First-principles data

the elementary step TaBr5* → TaBr4* + Br* on Al3Ta(110) (Al termination) with C2H5 pre-adsorbed at 5.0 per nm² (1.4 nm² surface supercell) was studied in optB88-vdW//rev-vdW-DF2 (remark: the same calculation in rev-vdW-DF2 missed its lab check on clean surfaces' barriers; the layer rearranges into a higher form than its reference, and a lower one may exist; it binds differently on the clean surface), where its difference in gas-referenced transition-state energy between the covered and clean surfaces (covered − clean) equals 2.17 eV.
the Si2H6* → SiH3SiH2* + H* step on Ni/Si-terminated NiSi(111) carrying 1.9 preadsorbed N,N'-dimethylacetamidinate (Me-amd) ligands per nm² (1.54 nm² cell, Me-amd: N,N'-dimethylacetamidinate) was studied in rev-vdW-DF2 (remark: this method missed its lab check on clean surfaces' barriers; the layer rearranges into a higher form than its reference, and a lower one may exist; the search may have missed a lower arrangement of the layer; getting through the layer probably has a higher barrier; it binds differently on the clean surface; the clean surface's cell may differ in width; the clean surface's value is doubtful), where its difference in gas-referenced transition-state energy between the covered and clean surfaces (covered − clean) equals 0.20 eV.
the loss of one N atom from adsorbed N2O to the Mo(110) surface, leaving NO* and N*, at a CO precoverage of 10.7 per nm² (1.12 nm² surface supercell) was studied in rev-vdW-DF2 (remark: this method missed its lab check on clean surfaces' barriers; the barrier may be too high, as the path starts above the reactants' lowest state; the clean surface's value is doubtful), where its difference in gas-referenced transition-state energy between the covered and clean surfaces (covered − clean) equals 1.68 eV.
Within optB88-vdW//rev-vdW-DF2, the elementary step SiH3Cl* → SiH2Cl* + H* on CoSi2(111) (Si termination) with PF3 pre-adsorbed at 1.8 per nm² (1.12 nm² surface supercell) (remark: the same calculation in rev-vdW-DF2 missed its lab check on clean surfaces' barriers; the saddle is mainly another motion than the bond's breaking; DFT didn't follow the whole path; the clean surface's value is doubtful) is found to have a difference in gas-referenced transition-state energy between the covered and clean surfaces (covered − clean) of 0.19 eV.